Calculated properties

rev-vdW-DF2 gives SiH3N(CH3)2 adsorbed on Si-terminated CoSi2(111) precovered with 9.0 Cl per nm² (slab cell with a surface area of 1.12 nm²) (remark: the surface itself rearranges; may include a further rebuilding of the surface) a r(C–N) within the adsorbate of 1.45 angstrom, a r(N–Si) within the adsorbate of 1.74 angstrom and a largest Si-H bond length inside the adsorbate of 1.50 angstrom.